First-principles data

Formula & Space group & System & Theory & DOS within ~0.2 eV of E$_{F}$ [states/eV per atom] & Average Fermi velocity [10⁵ m/s] & Energy difference ΔE with respect to the unstrained lattice [meV atom⁻¹] & Tension-positive uniaxial stress [GPa] \\
\hline
In2Cu & Fm-3m & +1.6% uniaxial strain along [001] & LDA & 0.327 & 12.85 & 1.690 & 1.692 \\